Computed values

RPBE gives zinc-blende Si<sub>0.5</sub>Sn<sub>0.5</sub> (remark: doubtful: it includes the strain energy of another functional's geometry) an E<sub>form</sub> of 0.1 eV atom⁻¹.
MACE-MPA-0+D3(BJ) (machine-learned potential) gives orthorhombic CsPbBr<sub>3</sub> [Pnma] (-1% uniaxial strain along [100]) an E<sub>strained</sub> − E<sub>unstrained</sub> of 0.138 meV/atom and an applied uniaxial stress (σ > 0 for tension) of -0.117 GPa.